Simulation summary

gaseous CdF, name: cadmium monofluoride by ωB97X-D3(BJ) => Hirshfeld charge on the Cd atom 0.44 e, Hirshfeld charge on the F atom -0.44 e, Hirshfeld spin population on the Cd atom 0.88, Hirshfeld spin population on the F atom 0.12